Simulation summary

According to DFT-HSE06, Si in an interstitial position in cuprite (dicopper oxide) (remark: a lower state may be missing; spin-orbit coupling matters here, and is left out; a charge may not be stable; this method missed its lab check) has a (+2/+1) level relative to the valence band maximum of 0.09 eV and a (+2/+1) level's depth below the conduction band minimum of 1.95 eV.
At the r2SCAN+rVV10 with HSE06 band edges level, P in an interstitial position in 2H-tungsten diselenide (remark: a lower state may be missing; a charge may not be stable) shows a (+1/0) level relative to the valence band maximum of 0.07 eV, a (+1/0) level's depth below the conduction band minimum of 1.43 eV, a (0/-1) level relative to the valence band maximum of 0.22 eV and a (0/-1) level's depth below the conduction band minimum of 1.28 eV.
At the r2SCAN+rVV10 + spin-orbit coupling level, Ge on Mo's site in free-standing monolayer 2H-MoTe2 (remark: such values missed their lab check) shows a (+1/0) level relative to the valence band maximum of -0.11 eV, a (+1/0) level's depth below the conduction band minimum of 1.15 eV, a (+1/0) charge transition level relative to the vacuum level of -5.06 eV, a (0/-1) level relative to the valence band maximum of 0.58 eV, a (0/-1) level's depth below the conduction band minimum of 0.46 eV and a (0/-1) charge transition level relative to the vacuum level of -4.36 eV.
At the DD-r2SCAN level, Re on C's site in C (space group Fd-3m) (in its lowest form at each charge) shows a (0/-1) level relative to the valence band maximum of 3.37 eV, a pressure coefficient of ε(0/-1) − E_V of 1 meV/GPa and a pressure dependence of the (0/-1) level depth below E_C, d(E_C − E_T)/dP of 4 meV/GPa.
At the dielectric-dependent range-separated hybrid r2SCAN level, Sn on Se's site in free-standing monolayer InSe (remark: such values missed their lab check) shows a (-1/-2) level relative to the valence band maximum of 2.94 eV, a (-1/-2) level's depth below the conduction band minimum of 0.24 eV and a (-1/-2) charge transition level relative to the vacuum level of -4.01 eV.
According to r2SCAN with HSE06 band edges + a polaron self-interaction correction, Ge on Hf's site in HfZrO4 (space group P21) (an ordered alloy) (remark: the carriers may be the host's own; a charge may not be stable; the host's gap may be too narrow; the carriers probably lie mostly on the host's atoms) has a (+2/+1) level relative to the valence band maximum of 0.72 eV and a (+2/+1) level's depth below the conduction band minimum of 4.99 eV.
At the DD-r2SCAN level, substitutional B on the C site complexed with F in an interstitial position in 4H-silicon carbide (energetically preferred configuration in each charge state) (remark: not checked against measurements) shows a (+2/+1) level relative to the valence band maximum of 0.47 eV, a pressure coefficient of ε(+2/+1) − E_V of 2 meV/GPa and a pressure dependence of the (+2/+1) level depth below E_C, d(E_C − E_T)/dP of 1 meV/GPa.
According to DFT-HSE06, substitutional O on the N site complexed with a N vacancy in β-silicon nitride (space group No. 176) (energetically preferred configuration in each charge state) (remark: the pair may not be bound; its two charges lie on unlike sites or axes; not checked against measurements) has a (+2/0) level relative to the valence band maximum of 2.02 eV, a pressure coefficient of ε(+2/0) − E_V of 5 meV/GPa and a pressure dependence of the (+2/0) level depth below E_C, d(E_C − E_T)/dP of 9 meV/GPa.
According to DFT-r2SCAN, oxygen interstitial (O_i) in amorphous Ga2O3 (at a site where it relaxes in charge state 0 to a peroxide ion, with O–Ga bonds of 1.93 and 2.05 Å on one O and 1.85 and 2.02 Å on the other) (remark: a learned potential made the glass; not checked against measurements, and a related check on crystals missed; one site in one model) has a (0/-2) level relative to the valence band maximum of 0.93 eV.
According to rev-vdW-DF2, copper ad-atom on a single freestanding sheet of 2H-phase MoS2 (remark: such values missed their lab check) has a (+1/0) level relative to the valence band maximum of 1.06 eV, a (+1/0) level's depth below the conduction band minimum of 0.67 eV and a (+1/0) charge transition level relative to the vacuum level of -5.10 eV.
At the DFT-HSE06 level, N on O's site in monoclinic HfO2 (space group P21/c) (in its lowest form at each charge) (remark: its two charges lie on unlike sites or axes; not checked against measurements) shows a (+2/-1) level relative to the valence band maximum of 1.73 eV, a pressure coefficient of ε(+2/-1) − E_V of -2 meV/GPa and a pressure dependence of the (+2/-1) level depth below E_C, d(E_C − E_T)/dP of 2 meV/GPa.
According to r2SCAN+rVV10 + spin-orbit coupling, Se at the Pd site of monolayer PdSe2 in the pentagonal phase (free-standing) (remark: such values missed their lab check) has a (+1/0) level relative to the valence band maximum of -0.29 eV, a (+1/0) level's depth below the conduction band minimum of 1.89 eV, a (+1/0) charge transition level relative to the vacuum level of -5.89 eV, a (0/-1) level relative to the valence band maximum of 1.96 eV, a (0/-1) level's depth below the conduction band minimum of -0.36 eV and a (0/-1) charge transition level relative to the vacuum level of -3.64 eV.
At the r2SCAN with HSE06 band edges level, substitutional Mo on the Pb site in tetragonal lead titanium oxide (remark: less sure for a partly filled d or f shell; the host's gap is unsure) shows a (+4/+3) level relative to the valence band maximum of 0.97 eV, a (+4/+3) level's depth below the conduction band minimum of 2.08 eV, a (+3/+2) level relative to the valence band maximum of 1.37 eV and a (+3/+2) level's depth below the conduction band minimum of 1.69 eV.
According to r2SCAN+rVV10, an intralayer Se interstitial in free-standing monolayer Janus 2H-MoSSe (remark: the same atoms are lower as another defect; such values missed their lab check) has a (+2/+1) level relative to the valence band maximum of -0.25 eV, a (+2/+1) level's depth below the conduction band minimum of 1.92 eV, a (+2/+1) charge transition level relative to the vacuum level of -6.13 eV, a (+1/0) level relative to the valence band maximum of 0.40 eV, a (+1/0) level's depth below the conduction band minimum of 1.26 eV and a (+1/0) charge transition level relative to the vacuum level of -5.48 eV.
According to r2SCAN+rVV10, Se-for-Sn substitution in suspended single-layer SnSe with puckered (phosphorene-like) structure (remark: one charge is never the lowest in HSE06 (negative U); such values missed their lab check) has a (+2/+1) level relative to the valence band maximum of -0.25 eV, a (+2/+1) level's depth below the conduction band minimum of 1.63 eV and a (+2/+1) charge transition level relative to the vacuum level of -4.90 eV.
At the r2SCAN with HSE06 band edges level, interstitial As in zinc-blende GaP (space group F-43m) (remark: a lower state may be missing; a charge may not be stable) shows a (-1/-3) level relative to the valence band maximum of 2.25 eV and a (-1/-3) level's depth below the conduction band minimum of 0.01 eV.